Calculated properties

r2SCAN meta-GGA predicts that Ca3LaFe4C4 (space group I4mm, #107) (biaxial ε∥ = -1%, (100) plane) has a lattice parameter c of 16.22 Å, a calculated density of 4.589 g/cm^3, an average nearest-neighbor distance of 2.227 Å, a minimum first-shell distance around La of 2.834 Å, a longest center-to-vertex distance in the La coordination polyhedron of 3.441 Å and a strain perpendicular to the (100) plane of 0.111 %. r2SCAN meta-GGA predicts that Rb3TlCl4 (space group I4/mmm, #139) (biaxial ε∥ = +3%, (100) plane) has a lattice parameter c of 13.52 Å, a calculated density of 3.364 g/cm^3, an average nearest-neighbor distance of 3.256 Å, a minimum first-shell distance around Tl of 3.255 Å, a longest center-to-vertex distance in the Tl coordination polyhedron of 3.380 Å and a strain perpendicular to the (100) plane of -0.790 %.